compound & space group & functional & result \\
\hline
AsCu2PSi2Zr2 & P4mm & DFT (r2SCAN) & bulk modulus 139 GPa \\
Cu2Ge2Y & P4/nmm & DFT (r2SCAN) & interband ε2 (0.5 eV) 67; interband ε2 (0.75 eV) 30; interband ε2 (1 eV) 22; interband ε2 (1.25 eV) 17; interband ε2 (1.5 eV) 19; interband ε2 (2 eV) 19 \\
CaI4Sn & P2/m & r2SCAN+rVV10 & nearest neighbours (Ca–I) 3.13 Å; nearest neighbours (Sn–I) 3.18 Å \\
CrS3Si & R-3 & r2SCAN+rVV10 & formation energy -0.84 eV per atom \\
graţianite (Bi2MnS4) & - & DFT (r2SCAN) & elastic constant (C46) 0.8 GPa \\
BrF5O3Te & P21/c & r2SCAN+rVV10 & calculated least direct gap with spin-orbit coupling 3.22 eV \\
FI3Pu2 & C2/m & r2SCAN+rVV10 & mean Bader basin volume (Pu) 24.3 Å³; mean Bader basin volume (I) 46.4 Å³; mean Bader basin volume (F) 14.5 Å³ \\
Ge4Li4Sm3 & Immm & DFT (r2SCAN) & mean interband ε2 from 800 to 2500 nm 16 \\